PbPd2As2 (P4/nmm, No. 129)
functional: DFT-PBE
density of states within about 0.4 eV of the Fermi level: 0.461 states/eV per atom

C54 TiSi2 (Fddd)
functional: DFT-r2SCAN
density of states within about 0.4 eV of the Fermi level: 0.333 states/eV per atom

Pt3Te2Se4 (C2/m)
functional: vdW-DF-C09
density of states within about 0.4 eV of the Fermi level: 0.321 states/eV per atom

ordered Zr0.25Ti0.75Si2 (Amm2, No. 38), neutral Zr_Ti (site 1 of 2), cell size N_atoms = 36
functional: revPBE
density of states within about 0.4 eV of the Fermi level: 0.279 states/eV per atom

NbWS3Te (P3m1, No. 156), neutral V_W, biaxially strained by +0.8% in the (0001) plane (ordered-cell indices), supercell of 24 atoms
functional: rev-vdW-DF2
density of states within about 0.4 eV of the Fermi level: 0.589 states/eV per atom

Si4C3Ge (Amm2), As substituting for Ge, 1 in 4
functional: DFT-PBEsol
density of states within about 0.4 eV of the Fermi level: 0.099 states/eV per atom

delta3-MoN
functional: DFT-r2SCAN
density of states within about 0.4 eV of the Fermi level: 0.379 states/eV per atom

CsCl-type RuAl
functional: DFT-r2SCAN
density of states within about 0.4 eV of the Fermi level: 0.705 states/eV per atom

HfWN2 (P-6m2, No. 187)
functional: vdW-DF-C09
density of states within about 0.4 eV of the Fermi level: 0.285 states/eV per atom

NbSiC2 (R3m, No. 160)
functional: BLYP
density of states within about 0.4 eV of the Fermi level: 0.414 states/eV per atom

Zr2AlC MAX phase (P63/mmc), neutral Al-on-Zr antisite, 32-atom cell
functional: LAK
density of states within about 0.4 eV of the Fermi level: 0.324 states/eV per atom

TiVO4 (I-4m2, No. 119)
functional: DFT-PBE
density of states within about 0.4 eV of the Fermi level: 0.432 states/eV per atom
spin polarisation near the Fermi level: 92.91 %
largest spin moment on one atom: 1.112 μB